| Compound | Symmetry | Method | Calculated density [g cm⁻³] | Energy above the convex hull of competing phases [meV atom⁻¹] | Atomisation energy per atom [eV/atom] | Electronic density of states at the Fermi level N(EF) [per eV per atom] |
|---|---|---|---|---|---|---|
| Ir3NiNp2 | R-3m | r²SCAN | 17.76 | -36 | 6.48 | 1.04 |